Simulation summary

1. InPS2Se2 in C2: GGA-PBEsol volume 26 Å³ per atom
2. MoCd3N4 in Pmn2_1: HISS calculated band gap 3.1 eV
3. RuNiCuAl3 in Amm2: MACE-MPA-0 (machine-learned potential) formation energy -0.4 eV per atom
4. L10 FeNi in P4/mmm, +3.6% shear deformation between [001] and [100]: MACE-MPA-0 (machine-learned potential) energy relative to the unstrained cell 5.298 meV/atom, shear stress 4.144 GPa
5. Mg2SSe in R-3m: optB88-vdW volume 20 Å³ per atom
6. Mn2CoGa in F-43m, +1.2% biaxial strain in the (001) plane: PBEsol+SOC density of states within about 0.2 eV of the Fermi level 1.129 states/eV per atom, largest spin moment on one atom 3.142 μB, largest orbital moment on one atom, in size 0.060 μB
7. SnAuSr in P6_3/mmc: WC (remark: doubtful: it relaxed to a cell whose proportions differ from the given one's by over 8%) formation energy -0.7 eV per atom
8. MgCd3TeS2Se in Pm: GGA-PBEsol formation energy -0.7 eV per atom
9. Na2RbP in R-3m: SevenNet-0 (machine-learned potential) (remark: doubtful: it relaxed to a cell whose proportions differ from the given one's by over 8%) formation energy -0.2 eV per atom
10. RhLa2 in P-3m1: PET-OMat-S (machine-learned potential) formation energy -0.5 eV per atom
11. Sr3Ba3B2P2O6 in P-6m2: MS-PBEl hole mass (harmonic mean over directions) 1.084 m_e, energy of mixing from Sr3BPO3 and Ba3BPO3 in the P63/mmc structure 14.01 meV/atom
12. InSbS3 in C2/m, +1% (100) biaxial strain, out-of-plane dimension fixed: PET-MAD-S 1.6+D3(BJ) (machine-learned potential) (remark: without LO-TO splitting) highest zone-center phonon 317 cm⁻¹
13. BiPb2Sr in P4/mmm, +1.6% (110) biaxial strain, out-of-plane dimension fixed: GGA-PBEsol (remark: without LO-TO splitting) highest zone-center phonon 123 cm⁻¹
14. W2Nb3 in R-3m: PBEsol+DMFT largest lasting moment of a d shell in the paramagnet 0.095 μB, largest instantaneous moment of a d shell 1.718 μB, mass enhancement of the quasiparticles 1.061
15. NbTaCa4N6 in C2: optB88-vdW electron effective mass 0.36 electron masses
16. α′-InAg3 in Pm-3m: HISS lowest optical phonon at the zone centre (negative if imaginary) 94.98 cm⁻¹